Calculations on a neutral yttrium-on-gold antisite defect (Y(Au)) (next to 3 Au, 5 Ga and 2 Y) in Au3Ga2Y (P-1) (24-atom supercell, elemental reference states) with GGA-PBEsol yield a formation energy of 0.10 eV. With GGA-PBEsol, we obtain for a neutral Ba vacancy (site 3 of 4) in Ba4Au3Al (Pmm2) (32-atom cell, from the pure elements) a formation energy of 1.76 eV. With MACE-MPA-0 (machine-learned potential), we obtain for a neutral gold monovacancy (V(Au)) (site 2 of 2) in Au2Ti3Zr3 (Pmm2) (32-atom supercell, elemental reference states) a formation energy of 3.24 eV. Calculations on a neutral aluminum-on-silicon antisite defect (Al(Si)) in Al6RuSi2 (P31m) (27-atom supercell, elemental reference states) with LDA (remark: doubtful: it includes the strain energy of another functional's geometry) yield a formation energy of 0.46 eV. Calculations on a neutral gallium monovacancy (V(Ga)) in GaMg3 (Pmmn) (32-atom simulation cell, Ga-rich chemical potentials) with OFR2 (remark: doubtful: it includes the strain energy of another functional's geometry) yield a formation energy of 1.19 eV. Calculations on a neutral iridium-on-tin antisite defect (Ir(Sn)) (4-fold site) in Ir4Sn3Sr2Zn (P-4m2) (30-atom supercell, elemental reference states) with GGA-PBEsol yield a formation energy of 1.56 eV. With r²SCAN, we obtain for a neutral In vacancy (next to 5 In and 6 Pd) in PdIn (C2/m) (30-atom cell, In-rich) a formation energy of 2.03 eV. Calculations on a neutral nitrogen monovacancy (V(N)) (site 4 of 5) in Ga8N7P (Cm) (32-atom supercell, elemental reference states) with PET-OMAD-S (machine-learned potential) yield a formation energy of 2.32 eV. Calculations on a neutral Ir-on-Pt antisite in LaIr3Pt2 (P6/mmm) (36-atom cell, from the pure elements) with r²SCAN yield a formation energy of 0.74 eV. With PET-MAD-S 1.6+D3(BJ) (machine-learned potential), we obtain for a neutral lithium monovacancy (V(Li)) (site 2 of 2) in CaLi2Te4Th (P2/m) (32-atom supercell, elemental reference states) a formation energy of 2.32 eV. With HSE, we obtain for a neutral copper-on-vanadium antisite defect (Cu(V)) in AlCuV2 (P4/mmm) (32-atom supercell, elemental reference states) (remark: doubtful: it includes the strain energy of another functional's geometry) a formation energy of 0.70 eV. With HSE, we obtain for a neutral titanium monovacancy (V(Ti)) (site 1 of 4) in Ge3Pt4SiTi4 (Cm) (36-atom supercell, elemental reference states) (remark: doubtful: it includes the strain energy of another functional's geometry) a formation energy of 5.04 eV. With r²SCAN, we obtain for neutral interstitial hydrogen (H(i)) in Nb3O6W (P1) (30-atom supercell, elemental reference states) (remark: doubtful: the cells may differ in a second way, such as a distortion that only some of them made, so their differences needn't come from the stated change) a formation energy of 0.04 eV. Calculations on a neutral Rb vacancy in Rb2GeCl4Br2 (I4/mmm) (36-atom cell, from the pure elements) with BLYP+D3 (remark: doubtful: it includes the strain energy of another functional's geometry) yield a formation energy of 6.39 eV. With MACE-MPA-0 (machine-learned potential), we obtain for neutral interstitial oxygen (O(i)) in BRh6Ti2 (Fm-3m) (36-atom supercell, elemental reference states) a formation energy of -0.19 eV. Calculations on a neutral silicon monovacancy (V(Si)) in C4Ge3Si (P-6m2) (32-atom supercell, elemental reference states) with HSE06+D3(BJ) (remark: doubtful: it includes the strain energy of another functional's geometry) yield a formation energy of 8.25 eV. Calculations on a neutral In vacancy (site 1 of 2) in Pd3InAs (P1) (30-atom cell, from the pure elements) with OFR2 (remark: doubtful: it includes the strain energy of another functional's geometry) yield a formation energy of 1.77 eV. Calculations on a neutral tellurium monovacancy (V(Te)) (site 2 of 2) in SeTe3Zn4 (Pmm2) (32-atom supercell, elemental reference states) with r²SCAN yield a formation energy of 3.31 eV. With BEEF-vdW, we obtain for a neutral gallium monovacancy (V(Ga)) (4-fold site) in Ga2LaNiRu (P4/nmm) (30-atom supercell, elemental reference states) (remark: doubtful: it includes the strain energy of another functional's geometry) a formation energy of 1.37 eV. With PET-OMat-S+D3(BJ) (machine-learned potential), we obtain for a neutral Sc vacancy (site 3 of 3) in YScN2 (C2) (36-atom cell, from the pure elements) a formation energy of 8.96 eV. Calculations on a neutral tellurium monovacancy (V(Te)) in CuSe2Te2 (P-1) (30-atom supercell, elemental reference states) with LDA (remark: doubtful: it includes the strain energy of another functional's geometry) yield a formation energy of 0.77 eV. Calculations on a neutral arsenic monovacancy (V(As)) (site 1 of 2) in As2O8ScY (I-4m2) (36-atom supercell, elemental reference states) with r²SCAN yield a formation energy of 12.44 eV. Calculations on a neutral molybdenum monovacancy (V(Mo)) (site 1 of 3) in Mo7N8Ru (P3m1) (32-atom supercell, elemental reference states) with HSE (remark: doubtful: it includes the strain energy of another functional's geometry) yield a formation energy of 1.38 eV. Calculations on a neutral indium monovacancy (V(In)) (site 1 of 2) in Al3As7In4 (Imm2) (28-atom supercell, elemental reference states) with SCAN (remark: doubtful: it includes the strain energy of another functional's geometry) yield a formation energy of 3.81 eV. With r²SCAN, we obtain for a neutral tungsten-on-titanium antisite defect (W(Ti)) in CuTi2W (P4/mmm) (32-atom supercell, elemental reference states) a formation energy of 0.50 eV. With GGA-PBEsol, we obtain for neutral interstitial lithium (Li(i)) in Al4GaIn3N8 (P3m1) (48-atom supercell, elemental reference states) a formation energy of 1.48 eV. Calculations on a neutral cobalt monovacancy (V(Co)) (14-fold site) in Co4FeGa3 (R-3m) (32-atom supercell, elemental reference states) with PET-OMat-S (machine-learned potential) yield a formation energy of 0.73 eV. Calculations on a neutral tin monovacancy (V(Sn)) (site 2 of 2) in C2Ge2Si3Sn (P3m1) (48-atom supercell, elemental reference states) with HSE (remark: doubtful: it includes the strain energy of another functional's geometry) yield a formation energy of 1.32 eV. With PET-OMat-S (machine-learned potential), we obtain for a neutral Ru vacancy in MgRuAs (P4/nmm) (24-atom cell, from the pure elements) a formation energy of 0.74 eV. With r²SCAN, we obtain for a neutral iridium monovacancy (V(Ir)) (site 3 of 3) in GeIr4La2Sn3 (P-4m2) (30-atom supercell, elemental reference states) a formation energy of 0.86 eV. Calculations on a neutral silicon monovacancy (V(Si)) (site 2 of 3) in CGe5Si6 (P1) (36-atom supercell, elemental reference states) with HSE (remark: doubtful: it includes the strain energy of another functional's geometry) yield a formation energy of 3.05 eV. Calculations on a neutral sodium monovacancy (V(Na)) in BiFe2NaO6 (R3) (40-atom supercell, elemental reference states) with r²SCAN yield a formation energy of 4.35 eV.